Tl2MnOsO6 in Fm-3m was studied in r²SCAN+U, where its formation enthalpy equals -1.25 eV/atom.

Within DFT (r2SCAN), CaIrPdGa2 in P4/nmm is found to have a formation enthalpy of -0.74 eV/atom.

Within DFT (r2SCAN), CaAgW2O8 in P-1 is found to have a formation enthalpy of -2.21 eV/atom.

MgFePd2 in P4/mmm was studied in DFT (r2SCAN), where its formation enthalpy equals -0.38 eV/atom.

C18H6F10 in P-1 was studied in r²SCAN+rVV10, where its formation enthalpy equals -0.53 eV/atom.

Cu6AuZn5 in Immm was studied in DFT (r2SCAN), where its formation enthalpy equals -0.11 eV/atom.

KSrPmBr6 in P-31c was studied in r²SCAN+rVV10, where its formation enthalpy equals -2.18 eV/atom.

RbKSb2O4 in C2 was studied in DFT (r2SCAN), where its formation enthalpy equals -1.64 eV/atom.